Simulation summary

formula & symmetry & case & functional & remark & surface energy [J/m²] \\
\hline
MgAl2GeO6 & C2/c & (010) surface, 10.2 Å film & GGA-PBEsol & - & 1.47 \\
HfGa$_{2}$CdO$_{6}$ & P$\bar{3}$m1, trigonal & (10$\bar{1}$0) face, 11.9 Å thick film & HSE & - & 0.25 \\
Ni3Fe & P4/mmm & (110) surface, 7.0 Å film & HSE12s & doubtful: it includes the strain energy of another functional's geometry & 0.73 \\
η-Sn$_{4}$Au & Ccce, orthorhombic & (010) face, 5.9 Å thick film & CHGNet 0.3.0 (machine-learned potential) & - & 0.18 \\
IrNb$_{2}$Si$_{2}$ & P4/mbm, tetragonal & (100) face, 6.1 Å thick film & GGA-PBEsol & - & 2.61 \\
HfLi$_{2}$K$_{2}$Se$_{4}$ & C2/m, monoclinic & (010) face, 4.0 Å thick film & N12-SX & doubtful: it includes the strain energy of another functional's geometry & 0.26 \\
WV$_{8}$ & I4/mmm, tetragonal & (101) face, 11.3 Å thick film & SG4 & doubtful: it includes the strain energy of another functional's geometry & 2.99 \\
PdFe$_{4}$Hf$_{5}$ & P4/mmm, tetragonal & (101) face, 6.0 Å thick film & r²SCAN & - & 2.71 \\
GaRu$_{2}$W & P4/mmm, tetragonal & (110) face, 4.2 Å thick film & LDA & doubtful: it includes the strain energy of another functional's geometry & 2.60 \\
BiSc$_{2}$Se & R$\bar{3}$m, rhombohedral & (10$\bar{1}$0) face, 3.4 Å thick film & HSE & doubtful: it includes the strain energy of another functional's geometry & 0.92 \\
SnGaIrCa & Cmc2$_{1}$, orthorhombic & (010) face, 10.5 Å thick film & r2SCAN+SOC & doubtful: it includes the strain energy of another functional's geometry & 0.81 \\
Cd4HgSeTe4 & Imm2 & (100) surface, 9.1 Å film & r2SCAN+SOC & doubtful: it includes the strain energy of another functional's geometry & 0.24 \\
Ni$_{2}$B & Pnma, orthorhombic & (001) face, 6.2 Å thick film & MS1 & doubtful: it includes the strain energy of another functional's geometry & 2.44 \\
SnGeSSe & Pmmn & (100) surface, 4.0 Å film & GGA-PBEsol & - & 0.20 \\
Sn$_{5}$Sr & Immm, orthorhombic & (010) face, 6.9 Å thick film & LDA & doubtful: it includes the strain energy of another functional's geometry & 0.79 \\
V3CoNi2 & P4/mmm & (110) surface, 7.1 Å film & r2SCAN+rVV10 & - & 3.26 \\